DFT results

1. monoclinic HfCrNaTe$_{4}$ (#8), FM: PBEsol+U largest local magnetic moment (spin contribution) 3.455 μ_B
2. monoclinic GeBiTe$_{3}$ (#11): rev-vdW-DF2 volume per atom 31 Å3/atom
3. orthorhombic ordered ZrS$_{1.5}$Se$_{0.5}$ (#42), at a pressure of 4 GPa: rVV10 volume per atom 19 Å3/atom
4. tetragonal AuSc$_{2}$ (#139): PET-OMat-S (machine-learned potential) isotropic shear modulus μ (Hill approximation) 25.19 GPa, Young's modulus E in the Hill approximation 67.49 GPa, single-crystal elastic constant C11 110.3 GPa, single-crystal elastic constant C12 53.09 GPa, single-crystal elastic constant C13 64.93 GPa, single-crystal elastic constant C33 68.09 GPa
5. trigonal ordered Hg$_{0.5}$Zn$_{0.5}$SiO$_{3}$ (#156): MACE-MPA-0 (machine-learned potential) softest optical mode frequency at q = 0 (negative if unstable) 18.79 cm^-1
6. tetragonal CoZn$_{4}$V$_{4}$ (#139): PBEsol formation energy 0.0 eV per atom
7. rhombohedral NiV$_{3}$S$_{6}$ (#148): r²SCAN net spin moment 0.7 Bohr magnetons per atom
8. LaRu2FeO6 (R3), -1.2% biaxial strain in the (0001) plane: PBEsol net spin moment 0.3 Bohr magnetons per atom
9. orthorhombic CrZr$_{4}$CN$_{4}$ (#44): PBEsol+DMFT largest lasting magnetic moment of any d shell in the paramagnetic regime 2.195 μ_B, maximum instantaneous local moment of a d shell 2.739 μ_B
10. trigonal ordered MoReS$_{1.5}$Te$_{2.5}$ (#156), at a pressure of 1.5 GPa: r2SCAN+rVV10 lattice parameter a 3.398 angstrom, cell length c 26.12 angstrom, density 8.257 g/cm3, average nearest-neighbor distance 2.578 angstrom, shortest Te–X distance (X in the first shell) 2.678 angstrom, maximum distance from Te to its first-shell neighbors 2.710 angstrom
11. cubic Ru$_{3}$V (#221): r²SCAN B$_{0}$ 300 GPa
12. hexagonal Pt$_{3}$W (#194): LDA computed VBM–CBM gap 0.0 eV
13. cubic PbPd$_{7}$ (#225), at a pressure of 6 GPa: HSE06 electronic density of states near the Fermi level (within about 0.2 eV) 0.752 states/eV per atom
14. monoclinic AlGa$_{5}$N$_{3}$P$_{3}$ (#8): PET-MAD-S 1.6 (machine-learned potential) softest optical mode frequency at q = 0 (negative if unstable) 86.75 cm^-1
15. Zr2VGe6 (C222): PBEsol (remark: without LO-TO splitting) highest Γ-point phonon frequency 261 cm^-1
16. triclinic C$_{4}$Cl$_{4}$S$_{3}$ (#2): HSE06+D3(BJ) computed E$_{g}$ (direct) 3.170 eV, m$_{h}$* (harmonic average over directions) 3.872 m0
17. trigonal Al$_{3}$Pt$_{2}$ (#164), uniaxial [0001] strain of +2.4%: PBEsol volume per atom 16 Å3/atom
18. trigonal TaHf$_{2}$S$_{2}$Se$_{4}$ (#156): LDA electronic density of states near the Fermi level (within about 0.2 eV) 0.330 states/eV per atom
19. Y2CBrCl (Cm), Cm order: r2SCAN+D3(BJ) (remark: doubtful) m$_{h}$* (harmonic average over directions) 1.162 m0
20. InGeSb (P63mc): HSE06 computed VBM–CBM gap 0.0 eV
21. trigonal Ga$_{3}$In$_{3}$P$_{2}$As$_{4}$ (#156), +1.6% (11-20) biaxial strain: r²SCAN lattice parameter a 4.142 angstrom, cell length c 20.65 angstrom, density 5.017 g/cm3, average nearest-neighbor distance 2.499 angstrom, shortest Ga–X distance (X in the first shell) 2.394 angstrom, maximum distance from Ga to its first-shell neighbors 2.530 angstrom
22. monoclinic Lu$_{6}$O$_{3}$N$_{2}$ (#12), +1.5% (100) biaxial strain: HSE12 electronic density of states near the Fermi level (within about 0.4 eV) 0.276 states/eV per atom
23. rhombohedral IrAgCuBr$_{6}$ (#146): r2SCAN+D3(BJ) volume per atom 25 Å3/atom
24. YIn3B4O12 (R32), at 16 GPa: GW (G0W0@r2SCAN) computed E$_{g}$ (direct) 6.675 eV